Calculated properties

Calculations on a neutral vacancy on the Zn sublattice in ZnCuO₂ (No. 156) (36 atoms/cell) with LDA yield a DOS within ~0.4 eV of EF of 0.782 states/eV per atom. Calculations on B substituting for Sn in SnMgSb₂ (No. 160) (substituted fraction x = 1/7) with WC yield a DOS within ~0.4 eV of EF of 0.300 states/eV per atom. Calculations on Cs3VCr2F12 (Amm2) with PBEsol yield a DOS within ~0.4 eV of EF of 0.222 states/eV per atom, a DOS spin polarization near EF of 100 %, a largest local magnetic moment (spin contribution) of 2.318 μ_B and a mixing energy relative to CsVF₄ and CsCrF₄ in the P6̄2m structure of 2.229 meV per atom. Calculations on a neutral vacancy on the Sb sublattice in GaBNSb (No. 160) (28 atoms/cell) with rev-vdW-DF2 (remark: doubtful: the average over energy may be far from the value at the Fermi level itself, and can even change the other way) yield a DOS within ~0.4 eV of EF of 0.132 states/eV per atom. With r2SCAN, we obtain for SnWTe₃Se (No. 12) a DOS within ~0.4 eV of EF of 0.467 states/eV per atom. Calculations on Pb substituting for In (next to 1 P and 3 Sb) in In₂PSb (No. 160) (substituted fraction x = 1/14) with RPBE (remark: doubtful) yield a DOS within ~0.4 eV of EF of 0.129 states/eV per atom. Calculations on Cu₃Ag₃Au₂ (No. 99) with PBEsol yield a DOS within ~0.4 eV of EF of 0.265 states/eV per atom. Calculations on neutral interstitial C in MoWVSi₆ (No. 42) (27 atoms/cell) with PBE (remark: doubtful: the average over energy may be far from the value at the Fermi level itself, and can even change the other way) yield a DOS within ~0.4 eV of EF of 0.287 states/eV per atom. With r2SCAN, we obtain for N substituting for B (site 3 of 3) in hP12-tungsten diboride (N doping level: 12.5%) a DOS within ~0.4 eV of EF of 0.298 states/eV per atom. With PBE, we obtain for TiNi2AuZn2 (P4mm) a DOS within ~0.4 eV of EF of 0.729 states/eV per atom and a DOS spin polarization near EF of 7.58 %. With vdW-DF2, we obtain for K substituting for Ba in Ba2CaIrO6 (Fm-3m) (1 in 6) (remark: doubtful) a DOS within ~0.4 eV of EF of 0.630 states/eV per atom. Calculations on a neutral vacancy on the Li sublattice in VZnLi₂O₄ (No. 187) (32 atoms/cell) with LDA+U yield a DOS within ~0.4 eV of EF of 0.115 states/eV per atom.